First-principles data

* BiGaO<sub>2</sub>S (P4mm): r²SCAN K<sub>0</sub> 109 GPa
* Ca<sub>3</sub>Ag<sub>3</sub>As<sub>2</sub>Sb (P-62m): PBEsol K<sub>0</sub> 67 GPa
* Sr3Sc2Cr2As2O5 (I4/mmm): SevenNet-l3i5 (machine-learned potential) K<sub>0</sub> 92 GPa
* rhombohedral Li₂CaMgI₆ (R3): SevenNet-l3i5 (machine-learned potential) K<sub>0</sub> 21 GPa
* Zn2SnSiSb4 (I-4): PET-OMAD-S (machine-learned potential) K<sub>0</sub> 51 GPa
* Pd7Al (Fm-3m): PET-MAD-S 1.6 (machine-learned potential) K<sub>0</sub> 170 GPa
* WRu (Pmma): PBEsol K<sub>0</sub> 326 GPa
* ZnPbP<sub>2</sub> (Aem2): PET-OMat-S (machine-learned potential) K<sub>0</sub> 55 GPa
* PdAg2Sn4 (C2/m): PBEsol K<sub>0</sub> 82 GPa
* cubic Laves phase LaIr<sub>2</sub>: PBEsol+D3(BJ) K<sub>0</sub> 211 GPa
* ordered Mg<sub>0.75</sub>Zn<sub>0.25</sub>S<sub>0.25</sub>Te<sub>0.25</sub>Se<sub>0.5</sub> (Amm2), cell parameters taken from Cd<sub>3</sub>ZnSTeSe<sub>2</sub>: PET-OMAD-S (machine-learned potential) K<sub>0</sub> 38 GPa
* Ce<sub>2</sub>Pd<sub>4</sub>CuGa<sub>3</sub> (P-4m2): PET-OMat-S (machine-learned potential) K<sub>0</sub> 93 GPa
* Sc3Cd2In (P4/mmm): PET-OMat-S (machine-learned potential) K<sub>0</sub> 66 GPa
* Sc<sub>3</sub>In (Pm-3m): vdW-DF2 K<sub>0</sub> 58 GPa
* Sc<sub>5</sub>SnS<sub>4</sub> (I4/m): PET-OMat-S (machine-learned potential) K<sub>0</sub> 88 GPa
* NbRuGe (P-6m2): HSE06 K<sub>0</sub> 236 GPa